| formula | theory | remark | result |
|---|---|---|---|
| amorphous silicon-nitrogen-oxygen-hydrogen (62 at.% Si, 18 at.% N, 6 at.% O and 14 at.% H, ρ = 2.112 g/cm³) | r²SCAN+rVV10 | a learned potential made the glass | E-modulus 88.9 GPa; CN_avg 3.60; mean bond length 2.099 Å; formation energy per atom -0.386 eV per atom; pressure (p) -2.0 GPa |
| a-B0.467C0.533:H (10 at.% H, ρ = 1.727 g/cm³) | r²SCAN+rVV10 | a learned potential made the glass | E-modulus 155 GPa; CN_avg 3.64; mean bond length 1.600 Å; formation energy per atom 0.342 eV per atom; pressure (p) -4.3 GPa |
| amorphous silicon-nitrogen-oxygen-hydrogen (30 at.% Si, 14 at.% N, 10 at.% O and 46 at.% H, ρ = 1.978 g/cm³) | r²SCAN+rVV10 | a learned potential made the glass | E-modulus 44.9 GPa; mean bond length 1.754 Å; formation energy per atom -0.697 eV per atom; pressure (p) 3.5 GPa |
| a-SiC4 (ρ = 2.924 g/cm³) | r²SCAN+rVV10 | a learned potential made the glass | E-modulus 367 GPa; CN_avg 3.63; mean bond length 1.676 Å; formation energy per atom 0.575 eV per atom; pressure (p) 8.2 GPa |
| a-C:H (6 at.% H, ρ = 2.424 g/cm³) | r²SCAN+rVV10 | a learned potential made the glass | E-modulus 326 GPa; CN_avg 3.22; mean bond length 1.454 Å; formation energy per atom 0.566 eV per atom; pressure (p) 3.0 GPa |
| amorphous carbon (ρ = 3.289 g/cm³) | r²SCAN+rVV10 | a learned potential made the glass | E-modulus 885 GPa; CN_avg 3.92; mean bond length 1.539 Å; formation energy per atom 0.585 eV per atom; pressure (p) 3.8 GPa |
| amorphous silicon-oxygen-hydrogen (83 at.% Si, 9 at.% O and 8 at.% H, ρ = 2.279 g/cm³) | r²SCAN+rVV10 | a learned potential made the glass | E-modulus 106 GPa; mean bond length 2.284 Å; formation energy per atom -0.126 eV per atom; pressure (p) 0.40 GPa |
| a-SiB0.24C2.36N0.4 (ρ = 3.062 g/cm³) | r²SCAN+rVV10 | a learned potential made the glass | E-modulus 356 GPa; CN_avg 3.71; mean bond length 1.702 Å; formation energy per atom 0.225 eV per atom; pressure (p) 8.8 GPa |
| amorphous B42N36C22 at 3.137 g/cm³ | r²SCAN+rVV10 | a learned potential made the glass | E-modulus 571 GPa; CN_avg 3.79; mean bond length 1.553 Å; formation energy per atom -0.416 eV per atom; pressure (p) 13 GPa |
| a-C:H (26 at.% H, ρ = 2.341 g/cm³) | r²SCAN+rVV10 | a learned potential made the glass | E-modulus 294 GPa; CN_avg 3.38; mean bond length 1.474 Å; formation energy per atom 0.328 eV per atom; pressure (p) 11 GPa |
| a-SiC2.214N0.357 (ρ = 3.056 g/cm³) | r²SCAN+rVV10 | a learned potential made the glass | E-modulus 343 GPa; CN_avg 3.66; mean bond length 1.717 Å; formation energy per atom 0.257 eV per atom; pressure (p) 7.7 GPa |
| a-C:H (22 at.% H, ρ = 1.854 g/cm³) | r²SCAN+rVV10 | a learned potential made the glass | E-modulus 140 GPa; CN_avg 3.13; mean bond length 1.435 Å; formation energy per atom 0.348 eV per atom; pressure (p) 1.0 GPa |
| amorphous C72Si28 at 2.599 g/cm³ | r²SCAN+rVV10 | a learned potential made the glass | E-modulus 245 GPa; CN_avg 3.53; mean bond length 1.745 Å; formation energy per atom 0.520 eV per atom; pressure (p) -0.93 GPa |
| a-SiC2N1.348 (ρ = 2.787 g/cm³) | r²SCAN+rVV10 | a learned potential made the glass | E-modulus 271 GPa; CN_avg 3.29; mean bond length 1.621 Å; formation energy per atom -0.195 eV per atom; pressure (p) 1.6 GPa |
| amorphous H46B40N14 at 1.917 g/cm³ | r²SCAN+rVV10 | a learned potential made the glass | E-modulus 149 GPa; CN_avg 4.99; mean bond length 1.689 Å; formation energy per atom -0.226 eV per atom; pressure (p) 14 GPa |
| a-SiC2.167N0.167 (ρ = 2.981 g/cm³) | r²SCAN+rVV10 | a learned potential made the glass | E-modulus 340 GPa; CN_avg 3.71; mean bond length 1.748 Å; formation energy per atom 0.348 eV per atom; pressure (p) 3.8 GPa |
| amorphous B45N45C10 at 1.925 g/cm³ | r²SCAN+rVV10 | a learned potential made the glass | E-modulus 143 GPa; CN_avg 3.02; mean bond length 1.471 Å; formation energy per atom -0.731 eV per atom; pressure (p) -1.4 GPa |